{"compound": "Ag2PbBr4", "space_group": "C2/m", "method": "MS0", "computed direct gap Eg,dir [eV]": 2.809}
{"compound": "Rb2Ra2S2O", "space_group": "Cm", "method": "r²SCAN", "highest zone-center phonon frequency of the computed cell [cm^-1]": 288.2, "enthalpy of mixing ΔH_mix from the C2/m end members Rb2Ra2O3 and Rb2Ra2S3 [meV atom⁻¹]": 28.25}
{"compound": "Ti2PtNiGe2", "space_group": "R3m", "method": "GGA-PBEsol", "remark": "doubtful", "low-frequency dielectric constant": 27}
{"compound": "Al2SeSBr2", "space_group": "P-1", "method": "MACE-MPA-0+D3(BJ) (machine-learned potential)", "heat of formation [eV per atom]": -1.2}
{"compound": "iron monoboride", "space_group": "Cmcm", "method": "GGA-PBEsol", "heat of formation [eV per atom]": -0.5, "expt.": "FeB (orthorhombic, Pnma): formation enthalpy -71.2 kJ/mol"}
{"compound": "MgTiCuZn", "space_group": "F-43m", "method": "GGA-PBEsol", "lowest optical phonon frequency at Γ (imaginary shown as negative) [cm^-1]": 128.6}
{"compound": "CaYIr4", "space_group": "F-43m", "system": "+3% (001) biaxial strain", "method": "HISS", "remark": "without LO-TO splitting", "top zone-centre optical mode [cm^-1]": 237}
{"compound": "Zn3WN4", "space_group": "I-42m", "system": "-2% (100) biaxial strain", "method": "GGA-PBEsol", "volume per atom [Å3/atom]": 12}
{"compound": "ZrMoTiTe6", "space_group": "R3", "method": "rVV10", "remark": "doubtful: the cell and its end members may not have kept one structure", "enthalpy of mixing ΔH_mix from the R-3 end members Mo2TiTe6 and Zr2TiTe6 [meV atom⁻¹]": 15.88}
{"compound": "Cs2Hg2Br2ICl3", "space_group": "Pm", "method": "r²SCAN", "heat of formation [eV per atom]": -1.3}
{"compound": "SrAg2O2", "space_group": "I4_1/amd", "method": "r2SCAN+D4", "mh* (harmonic average over directions) [mₑ]": 0.568}
{"compound": "InB3N4", "space_group": "Cm", "system": "(001) in-plane biaxial strain of +1%, no out-of-plane cell relaxation", "method": "evGW@r2SCAN", "computed energy gap [eV]": 2.0}
{"compound": "HfPt2S5Se", "space_group": "P3m1", "method": "TM", "remark": "doubtful: it includes the strain energy of another functional's geometry", "heat of formation [eV per atom]": -0.8}
{"compound": "LaBiO2Se", "space_group": "P2_1/m", "system": "uniaxial ε_[001] = +3%, ε⊥ = 0", "method": "DD-r2SCANH", "computed direct gap Eg,dir [eV]": 3.639}
{"compound": "LiYAuGa", "space_group": "F-43m", "method": "GGA-PBEsol", "heat of formation [eV per atom]": -0.7}
{"compound": "CaInGa2", "space_group": "Cmcm", "method": "r²SCAN", "heat of formation [eV per atom]": -0.4}